Simulation summary

- MgBe2P2 (P-3m1, No. 164): r2SCAN+rVV10 magnetization M 0.00 Bohr magnetons per atom
- SrCuScS3 (Cmcm, No. 63): r2SCAN shear modulus 34 GPa, Young modulus 87 GPa
- Li4Ho3ScTe8 (R-3m, No. 166): HSE06 (remark: 4f levels left out) calculated E_gap 1.45 eV
- Mg4SbTe2Br (I-42m, No. 121): the study of doping limits (r2SCAN+rVV10, against HSE06's band edges) E_F − E_V at the p-type doping limit 1.11 eV, n-type doping limit (E_CBM − E_F) 0.84 eV, min(n-type doping limit below CBM, p-type doping limit above VBM) 0.84 eV
- ZrTe (P-3m1, No. 164): r2SCAN crystal density 6.92 g/cm3, energy above the convex hull of competing phases 148 meV atom⁻¹, cohesive energy (E_coh) 4.87 eV atom⁻¹, DOS(E_F) 0.60 per eV per atom
- AgAu2TaSe4 (P-42m, No. 111): r2SCAN+rVV10 shear modulus 13 GPa, Young modulus 35 GPa
- Ni24Zn8N7 (Pm-3m, No. 221): r2SCAN E_f -0.16 eV atom⁻¹
- Zr2SbN2 (P-3m1, No. 164): PBEsol magnetization M 0.00 Bohr magnetons per atom
- manganotapiolite (MnTa2O6), (100) facet, slab: large: the study of adsorption in HSE06+D4 (starting from r2SCAN's structures) E_ads of CO (HSE06+D4) -0.58 eV
- Hg3W8Se16 (P-3m1): r2SCAN+rVV10 crystal density 9.04 g/cm3, energy above the convex hull of competing phases 33 meV atom⁻¹, cohesive energy (E_coh) 4.68 eV atom⁻¹
- Ag3MgAl3S7 (R3): r2SCAN crystal density 3.59 g/cm3, energy above the convex hull of competing phases 63 meV atom⁻¹, cohesive energy (E_coh) 3.94 eV atom⁻¹
- (N2O)(SO2F2)2 (P1, No. 1), (013) facet: r2SCAN+rVV10 surface energy 0.12 J/m²
- GaHfSe3 (P-3m1, No. 164): HSE06 calculated E_gap 0.88 eV
- RbNaLiTlF6 (P21, No. 4): HSE06 calculated smallest direct gap 5.47 eV, calculated band gap with SOC 5.44 eV
- RbSnGeSiP3 (C2/m, No. 12): HSE06 calculated E_gap 1.78 eV
- PtSi2 (P21/c): r2SCAN K_0 153 GPa